Calculated properties

Mg4Ta3TiN8 (space group R-3m), neutral Ta vacancy, 32-atom cell, from the pure elements
functional: GGA-PBEsol
formation energy: 5.18 eV

YbIr2 (space group Fd-3m, cubic), neutral Ir on the Yb site, 24-atom supercell
functional: HSE
density of states within about 0.4 eV of the Fermi energy: 0.567 states/eV per atom

Ta4WMo5 (space group P4/mmm, tetragonal)
functional: optPBE-vdW
remark: doubtful: it includes the strain energy of another functional's geometry
ΔEf: -0.17 eV per atom

TaNb2W4Mo (space group Pmmm), neutral W-on-Nb antisite, 32-atom cell, from the pure elements
functional: r²SCAN
formation energy: -0.03 eV